Calculated properties

We ran transition-state theory on rev-vdW-DF2//r2SCAN+rVV10 on tetrakis(ethylmethylamido)hafnium adsorbed on a full inhibitor layer of (dimethylamino)trimethylsilane (bound by SiMe3(NMe2) + H* → SiC3H9* + C2H7N; 2.8 per nm²) on non-crystalline SiO2 with 4.1 surface OH groups per square nanometer (1.45 nm² surface unit cell, gas-phase pressure of 10 Pa) (remark: not checked against measurements; one patch of a glass that a learned potential made; the slab has a lower form; with estimated vibrations) and found that its log10 of the equilibrium fractional coverage by the intact molecule at 250 °C, ignoring reactions is -11.5.

When bis(ethylcyclopentadienyl)ruthenium adsorbed on a full inhibitor layer of aniline (bound by aniline → C6H6N* + ½ H2; 5.4 per nm²) on clean Cu(111) (1.48 nm² surface unit cell, gas-phase pressure of 10 Pa) is calculated with transition-state theory on r2SCAN+rVV10 (remark: not checked against measurements; with estimated vibrations), the log10 of the equilibrium fractional coverage by the intact molecule at 250 °C, ignoring reactions is -10.6.

When bis(ethylcyclopentadienyl)ruthenium adsorbed on a full inhibitor layer of ethanol (bound by EtOH → C2H5O* + ½ H2; 5.9 per nm²), less one molecule per cell, on clean Mo(110) (1.54 nm² surface unit cell, gas-phase pressure of 10 Pa) is calculated with transition-state theory on optB88-vdW//r2SCAN+rVV10 (remark: not checked against measurements; the reference layer relaxed to a lower form; with estimated vibrations), the log10 of the equilibrium fractional coverage by the intact molecule at 250 °C, ignoring reactions is -7.4.

When MoCl5 adsorbed on a full inhibitor layer of acetylacetone (enol) (bound by Hacac → C5H7O2* + ½ H2; 2.4 per nm²) on clean Pt(111) (1.67 nm² surface unit cell, gas-phase pressure of 10 Pa) is calculated with transition-state theory on r2SCAN+rVV10 (remark: not checked against measurements; with estimated vibrations), the log10 of the equilibrium fractional coverage by the intact molecule at 400 °C, ignoring reactions is -5.9.

We ran transition-state theory on HSE06-D3(BJ)//r2SCAN+rVV10 on tris(cyclopentadienyl)lanthanum adsorbed on amorphous Si3N4 with 4.3 NH2 and 4.3 NH per nm² (1.16 nm² cell, gas at 10 Pa) (remark: not checked against measurements; one patch of a glass that a learned potential made; the slab has a lower form) and found that its log10 of the equilibrium fractional coverage by the intact molecule at 250 °C, ignoring reactions is -0.1.

When RuO4 adsorbed on clean TiN (100) facet (1.16 nm² surface unit cell, gas-phase pressure of 10 Pa) is calculated with transition-state theory on rev-vdW-DF2//r2SCAN+rVV10 (remark: not checked against measurements; the adsorbed molecule has a nearly broken bond), the log10 of the equilibrium fractional coverage by the intact molecule at 250 °C, ignoring reactions is 0.0.

We ran transition-state theory on HSE06-D3(BJ)//r2SCAN+rVV10 on MoO2Cl2 adsorbed on a full inhibitor layer of ethanol (bound by EtOH + OH* → C2H5O* + H2O; 4.5 per nm²), less one molecule per cell, on hydroxylated monoclinic ZrO2(-111), with 4.5 bridging OH per nm² (1.33 nm² cell, gas at 10 Pa) (remark: not checked against measurements; with estimated vibrations) and found that its log10 of the equilibrium fractional coverage by the intact molecule at 400 °C, ignoring reactions is 0.0.

When tetrakis(dimethylamido)hafnium adsorbed on a full inhibitor layer of trimethoxy(propyl)silane (bound by Si(nPr)(OMe)3 + H* → SiC5H13O2* + CH4O; 2.0 per nm²) on non-crystalline TiO2 with 4.1 surface OH groups per square nanometer (1.46 nm² surface unit cell, gas-phase pressure of 10 Pa) is calculated with transition-state theory on HSE06-D3(BJ)//r2SCAN+rVV10 (remark: not checked against measurements; one patch of a glass that a learned potential made; with estimated vibrations), the log10 of the equilibrium fractional coverage by the intact molecule at 250 °C, ignoring reactions is -6.8.

When (cyclopentadienyl)tris(dimethylamido)hafnium adsorbed on a full inhibitor layer of butylamine (bound by BuNH2 + OH* → C4H10N* + H2O; 4.2 per nm²) on non-crystalline HfO2 with 6.7 surface OH groups per square nanometer (1.19 nm² surface unit cell, gas-phase pressure of 10 Pa) is calculated with transition-state theory on rev-vdW-DF2//r2SCAN+rVV10 (remark: not checked against measurements; one patch of a glass that a learned potential made; with estimated vibrations), the log10 of the equilibrium fractional coverage by the intact molecule at 250 °C, ignoring reactions is -8.9.

When tetrakis(dimethylamido)molybdenum adsorbed on non-crystalline Al2O3 with 7.2 surface OH groups per square nanometer (1.11 nm² surface unit cell, gas-phase pressure of 10 Pa) is calculated with transition-state theory on ωB97M-V//r2SCAN+rVV10 (remark: not checked against measurements; a lower, reacted state exists; a structure isn't fully relaxed; one patch of a glass that a learned potential made; the slab has a lower form), the log10 of the equilibrium fractional coverage by the intact molecule at 250 °C, ignoring reactions is -3.5.

When isopropoxodimethylaluminium adsorbed on a full inhibitor layer of bis(dimethylamino)dimethylsilane (bound by SiMe2(NMe2)2 → SiC6H17N2* + ½ H2; 1.9 per nm²) on bare Ru(0001) (1.57 nm² cell, gas at 10 Pa) is calculated with transition-state theory on rev-vdW-DF2//r2SCAN+rVV10 (remark: not checked against measurements; with estimated vibrations), the log10 of the equilibrium fractional coverage by the intact molecule at 250 °C, ignoring reactions is -5.3.

When bis(cyclopentadienyl)dimethylhafnium adsorbed on a full inhibitor layer of pyridine (bound by pyridine → C5H4N* + ½ H2; 4.7 per nm²), less one molecule per cell, on clean W(110) (1.48 nm² surface unit cell, gas-phase pressure of 10 Pa) is calculated with transition-state theory on r2SCAN+rVV10 (remark: not checked against measurements; with estimated vibrations), the log10 of the equilibrium fractional coverage by the intact molecule at 250 °C, ignoring reactions is -2.7.

We ran transition-state theory on optB88-vdW//r2SCAN+rVV10 on MoCl5 adsorbed on a full inhibitor layer of bis(dimethylamino)dimethylsilane (bound by SiMe2(NMe2)2 + H* → SiC4H12N* + C2H7N; 1.9 per nm²) on amorphous-like RuO2 layer on Ru(0001) with 3.8 surface OH per nm² (modelling Ru's native oxide) (1.57 nm² surface unit cell, gas-phase pressure of 10 Pa) (remark: not checked against measurements; its electronic state is in doubt; one patch of a glass that a learned potential made; the adsorbed precursor is ionized, so this holds only at about one per cell; with estimated vibrations) and found that its log10 of the equilibrium fractional coverage by the intact molecule at 400 °C, ignoring reactions is -6.0.

When MoCl5 adsorbed on a full inhibitor layer of butanethiol (bound by BuSH + OH* → C4H9S* + H2O; 4.1 per nm²), less one molecule per cell, on native oxide of tungsten, modeled as amorphous WO3 with 4.1 OH per nm² (1.46 nm² surface unit cell, gas-phase pressure of 10 Pa) is calculated with transition-state theory on HSE06-D3(BJ)//r2SCAN+rVV10 (remark: not checked against measurements; one patch of a glass that a learned potential made; with estimated vibrations), the log10 of the equilibrium fractional coverage by the intact molecule at 400 °C, ignoring reactions is -2.5.

We ran transition-state theory on rev-vdW-DF2//r2SCAN+rVV10 on tetrakis(dimethylamido)hafnium adsorbed on a full inhibitor layer of butylphosphonic acid (bound by BuPO3H2 → PC4H10O3* + H*; 3.8 per nm²), less one molecule per cell, on bare (001) face of TiSi2 in the C54 structure (Strukturbericht notation) (1.57 nm² surface unit cell, gas-phase pressure of 10 Pa) (remark: not checked against measurements; the slab has a lower form; with estimated vibrations) and found that its log10 of the equilibrium fractional coverage by the intact molecule at 250 °C, ignoring reactions is -9.3.

We ran transition-state theory on optB88-vdW//r2SCAN+rVV10 on HfCl4 adsorbed on a full inhibitor layer of butanethiol (bound by BuSH + OH* → C4H9S* + H2O; 5.7 per nm²), less one molecule per cell, on Co native oxide surface model: wurtzite CoO(0001), 5.7 OH/nm², all bridging (1.40 nm² surface unit cell, gas-phase pressure of 10 Pa) (remark: not checked against measurements; this method nearly closes the oxide's gap; with estimated vibrations) and found that its log10 of the equilibrium fractional coverage by the intact molecule at 250 °C, ignoring reactions is -5.1.